Simulation summary

monoclinic Rb2ZrS2F2 in C2/m / hybrid DFT (HSE06) / calculated direct band gap: 2.73 eV
rhombohedral Na4BaBi2 in R-3m / hybrid DFT (HSE06) / calculated direct band gap: 0.61 eV
monoclinic YBr3(ClO2)2 in C2/m / hybrid DFT (HSE06) / calculated direct band gap: 2.81 eV
ilmenite-type magnesium metastannate / hybrid DFT (HSE06) / calculated direct band gap: 4.51 eV